compound & symmetry & case & theory & remark & result & measured \\
\hline
ordered Li$_{0.5}$Na$_{0.5}$O & P4/mmm & - & DFT-PBEsol & without LO-TO splitting & maximum zone-center phonon frequency (no LO-TO splitting) 433 cm⁻¹ & - \\
skutterudite cobalt triarsenide & Im-3 & - & DFT-PBE & - & calculated density 6.670 g/cm³; average nearest-neighbour interatomic distance 2.345 Å; a 8.267 Å; mean bond length between the As site and its 4 nearest neighbours 2.457 Å & density = 6.73 g/cm³ (skutterudite), a = 8.208 Å (D0_2) \\
ordered SnS$_{0.5}$Se$_{0.5}$ & - & 2D slab & DFT-PBE & - & ionization potential 4.4 eV & - \\
NbTaV$_2$Si$_4$ & Pmmm & at 16 GPa & DFT-PBE & - & average DOS within approximately ±0.2 eV of the Fermi level 0.571 states/eV per atom & - \\
ordered Hg$_{0.5}$Zn$_{0.5}$S & P3m1 & -3% biaxial strain in the (0001) plane & Stillinger-Weber (force field) & - & V/N 22 A^3/atom & - \\
PtPd$_2$NiSi$_2$ & P-4m2 & +0.75% biaxial strain in the (100) plane & DFT-r2SCAN & - & average DOS within approximately ±0.2 eV of the Fermi level 0.503 states/eV per atom & - \\
TiTaRu2 & P4/mmm & -0.5% biaxial strain in the (001) plane & PET-MAD-S 1.6 (machine-learned potential) & - & V/N 15 A^3/atom & - \\
Si$_3$CO$_8$ & C2 & - & DFT-r2SCAN & - & E$_f$ -2.5 eV per atom & - \\
Ta$_2$CuAl$_5$ & P4/mmm & - & DFT-PBE & - & calculated density 7.366 g/cm³; average nearest-neighbour interatomic distance 2.710 Å; a 3.832 Å; c lattice constant 8.600 Å; mean bond length between the Ta site and its 12 nearest neighbours 2.824 Å & - \\
Cu$_2$PbO$_2$ & C2/c & -0.75% biaxial strain in the (010) plane & DFT-r2SCAN & - & average electron effective mass 0.41 m_e & - \\
TiSeTe & P-3m1 & +2% biaxial strain in the (0001) plane, other dimensions held & PBE+D3(BJ) & - & average nearest-neighbour interatomic distance 2.641 Å; minimum first-shell coordination distance d$_{min}$ of Te 2.813 Å; d$_{max}$ from Te to its first coordination shell 2.813 Å & - \\
NbTiLaKO6 & F-43m & - & DFT-PBEsol & - & a 7.885 Å; calculated density 5.620 g/cm³; average nearest-neighbour interatomic distance 2.125 Å & - \\
BaZrSb6 & C2/m & -2.4% biaxial strain in the (001) plane & DFT-PBE & - & a 14.90 Å; b 4.202 Å; c lattice constant 9.726 Å; calculated density 6.279 g/cm³; average nearest-neighbour interatomic distance 2.979 Å; minimum first-shell coordination distance d$_{min}$ of Sb 2.880 Å & - \\
Zn6SeTe5 & P-3m1 & - & DFT-PBEsol & - & a 3.929 Å; c lattice constant 19.62 Å; calculated density 7.022 g/cm³; average nearest-neighbour interatomic distance 2.775 Å & - \\
rock-salt zirconium(IV) carbide & Fm-3m & - & optB88-vdW & - & average DOS within approximately ±0.2 eV of the Fermi level 0.152 states/eV per atom; mean Fermi velocity ⟨v$_F$⟩ 5.578 10⁵ m/s & - \\
double perovskite Ba$_2$CaOsO$_6$ & - & at 12 GPa & DFT (LDA) & - & average DOS within approximately ±0.2 eV of the Fermi level 0.635 states/eV per atom; DOS spin polarization near E$_F$ 12.71 %; highest spin moment of any atom 0.260 μ_B & - \\